{"formula": "GeSiC2", "sg": "P-4m2", "xc": "PBE", "hole mass (harmonic mean over directions) [m_e]": 0.410}
{"formula": "Sn₂Ge₂SSe₃", "sg": "Pm, monoclinic", "case": "+1.5% biaxial strain in the (001) plane", "xc": "r2SCAN+rVV10", "hole mass (harmonic mean over directions) [m_e]": 0.769, "energy relative to the unstrained cell [meV/atom]": 2.774, "mean in-plane stress, positive in tension [GPa]": 1.150}